Calculated properties

PW6B95-D3(BJ)//ωB97X-D3(BJ) gives the gas-phase formation of MoBr3Cl and SiBrCl3 from MoBr4 and SiCl4 via ligand exchange (remark: not checked against measurements) a ΔrH(298 K) of 15.0 kJ/mol. PBE0-D3(BJ)//ωB97X-D3(BJ) predicts that the gas-phase oxidative addition Ru(dmbd)(CO)2 + HF → RuH(dmbd)F(CO)2 (dmbd: 2,3-dimethylbutadiene) (remark: the same calculation in ωB97M-V missed its lab check on transition metals' reaction enthalpies) has a ΔrH(298 K) of -20.2 kJ/mol. ωB97M-V//ωB97X-D3(BJ) gives the gas-phase protolysis InCl3 + (CH3)2NNH2 → In(CH3N(CH3)NH)Cl2 + HCl a ΔrH(298 K) of 81.6 kJ/mol, a ΔGr at 1 bar and 100 °C of 88.2 kJ/mol, a ΔGr at 1 bar and 200 °C of 90.5 kJ/mol, a ΔGr at 1 bar and 300 °C of 92.7 kJ/mol and a ΔGr at 1 bar and 400 °C of 94.9 kJ/mol. PBE0-D3(BJ)//ωB97X-D3(BJ) gives the gas-phase formation of GaH2(C2H5) and BH2CH2CH3 from GaH(C2H5)2 and BH3 via ligand exchange (remark: not checked against measurements) a ΔrH(298 K) of -32.9 kJ/mol. PBE0-D3(BJ)//ωB97X-D3(BJ) gives the gas-phase formation of MoO2(CH3)2 and Al(CH3)2Br from MoO2(CH3)Br and Al(CH3)3 via ligand exchange (remark: not checked against measurements) a ΔrH(298 K) of -27.7 kJ/mol. r²SCAN-D4//ωB97X-D3(BJ) gives the gas-phase abstraction Mo(PhMe)2 + H → Mo(cyclo[C(CH2)CHCHCHCHCH])(PhMe) + H2 (remark: the same calculation in ωB97M-V missed its lab check on transition metals' reaction enthalpies) a ΔrH(298 K) of -79.6 kJ/mol. PBE0-D3(BJ)//ωB97X-D3(BJ) predicts that Mo(N(CH3)2)4 + CH3 → Mo(CH3NCH2)(N(CH3)2)3 + CH4 in the gas phase (remark: the same calculation in ωB97M-V missed its lab check on transition metals' reaction enthalpies) has a ΔrH(298 K) of -145.0 kJ/mol. CCSD(T)//ωB97X-D3(BJ) predicts that the gas-phase protolysis SiHCl3 + CH3C(O)OH → SiCl3OC(CH3)(O) + H2 has a ΔrH(298 K) of -79.4 kJ/mol.